Calculated properties

transition-state theory on rev-vdW-DF2//r2SCAN+rVV10 predicts that the reaction F* + HfCl4 → Cl* + HfFCl3 at a full inhibitor layer of aniline (bound by aniline → aniline*; 3.3 per nm²), less one molecule per cell, on fluorine-functionalized amorphous HfO2 at a coverage of 6.7 F/nm² (at a gas pressure of 10 Pa, in a 1.19 nm² simulation cell) (remark: not checked against measurements; one patch of a glass that a learned potential made; the slab has a lower form; with estimated vibrations) has a log10 of the net rate per site in s⁻¹ at 150 °C, ignoring competing reactions of 4.2, a log10 of the net rate per site in s⁻¹ at 250 °C, ignoring competing reactions of 4.1 and a log10 of the net rate per site in s⁻¹ at 350 °C, ignoring competing reactions of 4.1.